compound  symmetry  case  method  ionisation energy by HSE06 [eV]  electron affinity by HSE06 [eV]
Ca5Al2Sb6 (calcium aluminum antimonide)  Pbam, #55  (010) face  HSE06, as a correction to r2SCAN+rVV10  3.12  2.53